Simulation summary

| crystal | space group | case | functional | result |
|---|---|---|---|---|
| Tl-1201 (CuO₅Sr₂Tl) | P4/mmm | - | r²SCAN+rVV10 | formation energy -1.87 eV/atom |
| tetragonal LaN₂NbS | P4mm | gap: HSE06, wavelength: 589, thickness: 500 | PBE with independent particles and HSE06's gap, where absorption reaches 1 per μm | photon energy at which absorption reaches 1 per μm 1.65 eV |